First-principles data

[rev-vdW-DF2] solid Ga(C14H26N3)(Et)2 (C14H26N3 has SMILES CC(C)(C)NCc1ccc(CNC(C)(C)C)[n-]1), molecular solid in P21/c, primitive cell of 4 formula units, assumed to pack like the corresponding aluminum compound: mean Ga-N bond length = 2.093 Å, mean Ga-C bond length = 1.987 Å, shortest intermolecular C-H contact = 2.48 Å, shortest intermolecular H-H contact = 2.12 Å, shortest intermolecular C-C contact = 3.60 Å, shortest intermolecular Ga-C contact = 4.31 Å
[rev-vdW-DF2] solid Ga(iPr-guan)(NMe2)2, molecular solid, space group: P21/c, formula units per primitive cell: 4: mean Ga-N bond length = 1.937 Å, shortest intermolecular H-H contact = 2.19 Å, shortest intermolecular C-H contact = 2.80 Å, shortest intermolecular N-H contact = 2.71 Å, shortest intermolecular Ga-C contact = 4.39 Å
[rev-vdW-DF2] solid Ga(hmds)2(C7H13N)H (C7H13N has SMILES C1CN2CCC1CC2), molecular crystal, space group P-1, 2 formula units per primitive cell: mean Ga-N bond length = 1.994 Å, shortest intermolecular H-H contact = 2.08 Å, shortest intermolecular C-H contact = 2.77 Å, shortest intermolecular C-C contact = 3.58 Å